Computed values

Task: estimate the hybrid DFT (HSE06) result for WMoSeS3 (P3m1).
Answer: calculated Eg (direct) 1.27 eV, calculated band gap with SOC 1.08 eV and calculated smallest direct gap including spin–orbit coupling (SOC) 1.13 eV

Task: estimate the r²SCAN+rVV10 result for C12H16Cl3N8Ru (C2/c, no. 15).
Answer: E_hull 185 meV/atom, cohesive energy per atom 4.66 eV/atom and crystal density 1.87 g/cm3

Task: estimate the hybrid DFT (HSE06) result for potassium iron selenide (K3FeSe3) (P2_1/c, no. 14).
Answer: calculated Eg (direct) 2.45 eV

Task: estimate the DFT (r2SCAN) result for Pd14AgSn (P4/mmm).
Answer: resistivity × MFP, worst axis 11.6 ×10⁻¹⁶ Ω m²